{"compound": "hcp Co", "space_group": "P6₃/mmc, hexagonal", "system": "antimony at a substitutional site, 1-in-36 replacement", "method": "r²SCAN", "remark": "doubtful", "total spin magnetic moment of the cell [μ_B]": 60.3}
{"compound": "ordered Sr₂PCl₀.₅Br₀.₅", "space_group": "P2/m, monoclinic", "system": "substitutional potassium impurity at the strontium site (next to 1 Br, 2 Cl and 3 P), 1-in-16 replacement", "method": "r²SCAN", "total spin magnetic moment of the cell [μ_B]": 1, "largest local magnetic moment (spin contribution) [μ_B]": 0.288}
{"compound": "BiSb₃S₃Te₃", "system": "substitutional tin impurity at the bismuth site in a sheet, 1-in-4 replacement", "method": "r²SCAN", "total spin magnetic moment of the cell [μ_B]": 1, "largest local magnetic moment (spin contribution) [μ_B]": 0.150}
{"compound": "LaSi2TaO8", "space_group": "I-4", "system": "N substituting for O (site 2 of 2), 1 in 32", "method": "HSE06", "total spin magnetic moment of the cell [μ_B]": 1, "largest local magnetic moment (spin contribution) [μ_B]": 0.549}
{"compound": "SrSiO₃", "space_group": "P1̄, triclinic", "system": "substitutional iron impurity at the silicon site (site 3 of 3), 1-in-6 replacement", "method": "HLE17", "remark": "doubtful: the run may have ended in a false, metastable or unconverged electronic or spin state", "total spin magnetic moment of the cell [μ_B]": 0.000, "largest local magnetic moment (spin contribution) [μ_B]": 0.071}
{"compound": "In₅AlP₅Sb", "space_group": "P3m1, trigonal", "system": "substitutional silicon impurity at the phosphorus site (site 2 of 5), 1-in-15 replacement", "method": "PBEsol", "remark": "doubtful: the moment doesn't fit the electron count, so bands are partly filled on this k-mesh", "total spin magnetic moment of the cell [μ_B]": 0.526, "largest local magnetic moment (spin contribution) [μ_B]": 0.045}
{"compound": "HfTi₂SiO₈", "space_group": "Cmm2, orthorhombic", "system": "substitutional bismuth impurity at the titanium site (site 2 of 2), 1-in-4 replacement", "method": "PBEsol", "remark": "doubtful", "total spin magnetic moment of the cell [μ_B]": 0.291, "largest local magnetic moment (spin contribution) [μ_B]": 0.043}
{"compound": "AgCu2PS4", "space_group": "Pmn21", "system": "Sn substituting for Cu, 1 in 8", "method": "LDA", "remark": "doubtful", "total spin magnetic moment of the cell [μ_B]": 0.000, "largest local magnetic moment (spin contribution) [μ_B]": 0.000}
{"compound": "MgLa₃AlS₇", "space_group": "P6₃, hexagonal", "system": "substitutional arsenic impurity at the sulfur site (site 3 of 3), 1-in-14 replacement", "method": "LDA", "total spin magnetic moment of the cell [μ_B]": 0.999, "largest local magnetic moment (spin contribution) [μ_B]": 0.632}
{"compound": "FeCo₇Ni₂", "space_group": "P3m1, trigonal", "system": "substitutional zinc impurity at the cobalt site (site 3 of 7), 14.3% Zn-doped", "method": "PBEsol", "remark": "doubtful", "total spin magnetic moment of the cell [μ_B]": 13.22}
{"compound": "Na₂TiTeO₆", "space_group": "R3, rhombohedral", "system": "neutral titanium vacancy, periodic cell with 40 atoms", "method": "LDA", "total spin magnetic moment of the cell [μ_B]": 4.001, "largest local magnetic moment (spin contribution) [μ_B]": 0.534}
{"compound": "HfZrVS₆", "space_group": "R3, rhombohedral", "system": "neutral native hafnium interstitial, periodic cell with 36 atoms", "method": "HSE06+D3(BJ)", "total spin magnetic moment of the cell [μ_B]": 8, "largest local magnetic moment (spin contribution) [μ_B]": 1.852}
{"compound": "In2Si2O7", "space_group": "C2/m", "system": "Ge substituting for In, 1 in 6", "method": "r²SCAN+rVV10", "total spin magnetic moment of the cell [μ_B]": 1, "largest local magnetic moment (spin contribution) [μ_B]": 0.267}
{"compound": "thortveitite (Sc₂Si₂O₇)", "system": "substitutional tellurium impurity at the scandium site, 1-in-8 replacement", "method": "mTASK", "total spin magnetic moment of the cell [μ_B]": 1, "largest local magnetic moment (spin contribution) [μ_B]": 0.548}
{"compound": "Mg₂Ge₃O₈", "space_group": "P6₃mc, hexagonal", "system": "substitutional copper impurity at the magnesium site (4-fold site), 1-in-4 replacement", "method": "PBEsol", "total spin magnetic moment of the cell [μ_B]": 1, "largest local magnetic moment (spin contribution) [μ_B]": 0.590}
{"compound": "VWMoMn", "space_group": "F4̄3m, cubic", "system": "substitutional titanium impurity at the vanadium site, 1-in-8 replacement", "method": "mBEEF", "remark": "doubtful: the moment doesn't fit the electron count, so bands are partly filled on this k-mesh", "total spin magnetic moment of the cell [μ_B]": 4.317, "largest local magnetic moment (spin contribution) [μ_B]": 2.591}
{"compound": "ordered Mg₀.₅Cd₀.₂₅Hg₀.₂₅Te", "space_group": "P3m1, trigonal", "system": "substitutional bismuth impurity at the mercury site, 1-in-4 replacement", "method": "LDA", "remark": "doubtful: the moment doesn't fit the electron count, so bands are partly filled on this k-mesh", "total spin magnetic moment of the cell [μ_B]": 0.672, "largest local magnetic moment (spin contribution) [μ_B]": 0.238}
{"compound": "NiCl₂", "space_group": "P6₃mc, hexagonal", "system": "substitutional antimony impurity at the nickel site, 1-in-18 replacement", "method": "r²SCAN+rVV10", "total spin magnetic moment of the cell [μ_B]": 33, "largest local magnetic moment (spin contribution) [μ_B]": 1.594}
{"compound": "Hg₂OCl", "space_group": "P1̄, triclinic", "system": "substitutional nitrogen impurity at the oxygen site, 1-in-8 replacement", "method": "r²SCAN+D4", "total spin magnetic moment of the cell [μ_B]": 1, "largest local magnetic moment (spin contribution) [μ_B]": 0.763}
{"compound": "Ba4Ru3O10", "space_group": "Cmce", "system": "Fe substituting for Ru (site 1 of 2), 1 in 6", "method": "PBEsol", "remark": "doubtful: the cells may be in different spin or electronic states, so their differences needn't come from the stated change", "total spin magnetic moment of the cell [μ_B]": 1.996}
{"compound": "Sr₂SiO₄", "space_group": "Fddd, orthorhombic", "system": "substitutional gallium impurity at the silicon site, 1-in-6 replacement", "method": "r²SCAN+rVV10", "total spin magnetic moment of the cell [μ_B]": 1, "largest local magnetic moment (spin contribution) [μ_B]": 0.138}
{"compound": "Ca₃Al₂P₄", "space_group": "C2/c, monoclinic", "system": "substitutional germanium impurity at the phosphorus site (6-fold site), 1-in-16 replacement", "method": "r²SCAN", "total spin magnetic moment of the cell [μ_B]": 1, "largest local magnetic moment (spin contribution) [μ_B]": 0.256}
{"compound": "ZnAl₂GeN₄", "space_group": "I4̄2m, tetragonal", "system": "substitutional bismuth impurity at the zinc site, 1-in-5 replacement", "method": "LDA", "remark": "doubtful", "total spin magnetic moment of the cell [μ_B]": 0.007, "largest local magnetic moment (spin contribution) [μ_B]": 0.000}
{"compound": "Na₂NbVS₄", "space_group": "P6̄m2, hexagonal", "system": "neutral sulfur vacancy (3-fold site), periodic cell with 32 atoms", "method": "optB86b-vdW", "remark": "doubtful: the moment doesn't fit the electron count, so bands are partly filled on this k-mesh", "total spin magnetic moment of the cell [μ_B]": 3.54, "largest local magnetic moment (spin contribution) [μ_B]": 1.319}
{"compound": "VNb₄O₁₂", "space_group": "P1, triclinic", "system": "substitutional titanium impurity at the niobium site (site 2 of 4), 1-in-8 replacement", "method": "PBEsol", "total spin magnetic moment of the cell [μ_B]": 1, "largest local magnetic moment (spin contribution) [μ_B]": 0.460}
{"compound": "Ba₂SiO₄", "space_group": "P2₁/m, monoclinic", "system": "substitutional boron impurity at the silicon site, 1-in-8 replacement", "method": "LDA", "total spin magnetic moment of the cell [μ_B]": 1, "largest local magnetic moment (spin contribution) [μ_B]": 0.494}
{"compound": "reidite (ZrSiO₄)", "system": "substitutional bromine impurity at the oxygen site, 1-in-16 replacement", "method": "optPBE-vdW", "total spin magnetic moment of the cell [μ_B]": 1, "largest local magnetic moment (spin contribution) [μ_B]": 0.536}
{"compound": "Sc3In2Ga2N7", "space_group": "R3m", "system": "Si substituting for N (site 3 of 7), 4.76% Si", "method": "r²SCAN", "total spin magnetic moment of the cell [μ_B]": 0.919, "largest local magnetic moment (spin contribution) [μ_B]": 0.206}
{"compound": "3C-SiC", "space_group": "F4̄3m, cubic", "system": "substitutional gold impurity at the silicon site, 1-in-27 replacement", "method": "PBEsol", "remark": "doubtful", "total spin magnetic moment of the cell [μ_B]": 0.177, "largest local magnetic moment (spin contribution) [μ_B]": 0.022}
{"compound": "Mg₃Cd₂ZnS₆", "space_group": "P3m1, trigonal", "system": "substitutional gallium impurity at the zinc site, 1-in-4 replacement", "method": "r²SCAN+D4", "remark": "doubtful: the moment doesn't fit the electron count, so bands are partly filled on this k-mesh", "total spin magnetic moment of the cell [μ_B]": 0.762, "largest local magnetic moment (spin contribution) [μ_B]": 0.181}
{"compound": "CaBiO₃", "space_group": "R3, rhombohedral", "system": "substitutional tin impurity at the bismuth site (site 1 of 2), 1-in-6 replacement", "method": "r²SCAN+D3(BJ)-ATM", "total spin magnetic moment of the cell [μ_B]": 1, "largest local magnetic moment (spin contribution) [μ_B]": 0.172}
{"compound": "ordered GaSe₀.₇₅S₀.₂₅", "space_group": "P6̄m2, hexagonal", "system": "substitutional cadmium impurity at the gallium site (site 2 of 4), 12.5% Cd-doped", "method": "HSE06+D3(BJ)", "remark": "doubtful", "total spin magnetic moment of the cell [μ_B]": 0.200, "largest local magnetic moment (spin contribution) [μ_B]": 0.052}